Calculated properties

HfO2(001) (monoclinic, clean surface), Cl atom (in ClF; bonded to F, and to O of the surface) of reacted ClF3 (split into ClF (on O) and 2 × F (on Hf)), adsorption density 0.95 nm⁻² by r2SCAN ΔSCF on r2SCAN+rVV10 geometries (remark: its lab check passed, but had no case like this; the surface is metastable, as it has a lower form; other products may be lower; less sure, as electrons probably drifted into a level that the hole pulls down) => core-level Cl 2p3/2 binding energy (from the vacuum level of the adsorbate-free surface, calibrated to one measured line) 209.35 eV